Computed values

Task: estimate the r²SCAN result for NiCd4 in Im-3m, no. 229.
Answer: computed energy band gap 0.0 eV

Q: What does TPSS give for TiMoN in P3m1, no. 156?
A: The volume per atom is 12 A^3/atom.

Q: What does PBEsol give for SnZnTe2 in I4/mcm?
A: The a-axis lattice constant is 7.567 Å, the c lattice constant is 7.286 Å, the calculated density is 6.995 g/cm³ and the mean nearest-neighbor separation is 3.041 Å.

Q: What does GLLB-SC give for Na2PdC2 in P-3m1, no. 164 (remark: doubtful)?
A: The orientationally averaged effective hole mass (harmonic average) is 0.821 m_e.

Q: What does PBEsol give for PdPtNi6Si8 in Pm, no. 6?
A: The volume per atom is 13 A^3/atom.

Q: What does PBEsol give for NbW2Ge3Si3 in I4mm?
A: The volume per atom is 14 A^3/atom.

Task: estimate the RPBE result for RbYCr2O6 in P4/mmm.
Answer: density of states at the Fermi level 0.322 states/eV per atom, degree of spin polarisation around EF 100 % and maximum local spin moment 1.909 μ_B

Q: What does Stillinger-Weber (force field) give for Hg4SSe2Te in Pm, no. 6?
A: The volume per atom is 29 A^3/atom.